DFT results

1. kesterite-type copper magnesium tin selenide: r2SCAN+rVV10 V/N 24 Å^3/atom
2. orthorhombic K2EuWO8P in Ibca, No. 73: DFT (r2SCAN) bulk modulus B0 53 GPa
3. perovskite calcium zirconium sulfide in Pnma, No. 62: DFT (r2SCAN) calculated density 3.40 g cm⁻³, energy above the convex hull of competing phases 28 meV atom⁻¹, cohesion energy 5.35 eV atom⁻¹
4. trigonal PtCo2Te6 in P-31m, No. 162: DFT (PBEsol) net magnetization 0.0 μ_B/atom